Simulation summary

Q: What does r2SCAN give for ScMgCo (space group I4mm)?
A: The mean net atomic charge of Sc from Bader analysis is 1.27 e, the mean net atomic charge of Mg from Bader analysis is 1.14 e and the mean net atomic charge of Co from Bader analysis is -2.41 e.

Q: What does r2SCAN+U give for Cu2Mg3(PO4)3 (space group C2/c)?
A: The mean net atomic charge of Cu from Bader analysis is 0.94 e, the mean net atomic charge of Mg from Bader analysis is 1.78 e, the mean net atomic charge of P from Bader analysis is 3.88 e and the mean net atomic charge of O from Bader analysis is -1.57 e.

Q: What does r2SCAN give for Mn3Ga (space group P4mm)?
A: The mean net atomic charge of Mn from Bader analysis is 0.18 e and the mean net atomic charge of Ga from Bader analysis is -0.55 e.

Task: estimate the r2SCAN result for PdPt5Zn2 (space group Pbam).
Answer: mean net atomic charge of Pd from Bader analysis -0.04 e, mean net atomic charge of Pt from Bader analysis -0.30 e and mean net atomic charge of Zn from Bader analysis 0.78 e